DFT results

tetragonal La₄NbN₅ (space group No. 79) by r²SCAN => elastic shear modulus 69.0 GPa, Young's modulus 174 GPa, Poisson's ratio ν 0.26, mass per unit volume 7.07 g/cm3, bulk modulus of elasticity 119 GPa, Ranganathan–Ostoja-Starzewski anisotropy index 0.17
monoclinic Sr₃CuRhO₆ (space group No. 15) by r²SCAN => elastic shear modulus 56.8 GPa, Young's modulus 145 GPa, Poisson's ratio ν 0.28, mass per unit volume 5.82 g/cm3, bulk modulus of elasticity 109 GPa, Ranganathan–Ostoja-Starzewski anisotropy index 0.25
tetragonal La₅RhTe₄ (space group No. 139) by r2SCAN+rVV10 => elastic shear modulus 28.3 GPa, Young's modulus 72.7 GPa, Poisson's ratio ν 0.29, mass per unit volume 6.68 g/cm3, bulk modulus of elasticity 56.4 GPa, Ranganathan–Ostoja-Starzewski anisotropy index 2.0
BaNi2Sn2O7 (space group I4/mmm) by r2SCAN+U => elastic shear modulus 93.1 GPa, Young's modulus 235 GPa, Poisson's ratio ν 0.26, mass per unit volume 6.86 g/cm3, bulk modulus of elasticity 165 GPa, Ranganathan–Ostoja-Starzewski anisotropy index 0.06